{"compound": "gaseous AlH3(OH2)", "system": "name: aquatrihydridoaluminium", "method": "B2GP-PLYP-D3(BJ)//ωB97X-D3(BJ)", "remark": "not checked against measurements", "vertical ionization energy [eV]": 10.20, "adiabatic ionization energy [eV]": 8.97}
{"compound": "gaseous SnH(OH)3", "system": "name: hydridotrihydroxotin", "method": "CCSD(T)//ωB97X-D3(BJ)", "remark": "not checked against measurements", "vertical ionization energy [eV]": 11.44, "adiabatic ionization energy [eV]": 10.54, "adiabatic electron affinity [eV]": 0.56, "anion vertical detachment energy [eV]": 2.08}
{"compound": "gaseous ZrHF", "system": "name: fluorohydridozirconium", "method": "r2SCAN-D4//ωB97X-D3(BJ)", "remark": "not checked against measurements", "vertical ionization energy [eV]": 7.26, "adiabatic ionization energy [eV]": 7.13, "vertical electron affinity [eV]": 0.71, "adiabatic electron affinity [eV]": 0.75, "anion vertical detachment energy [eV]": 0.78}
{"compound": "gaseous ZrF", "system": "name: zirconium monofluoride", "method": "CCSD(T)//ωB97X-D3(BJ)", "remark": "a ground state's spin is unsure", "vertical ionization energy [eV]": 6.92}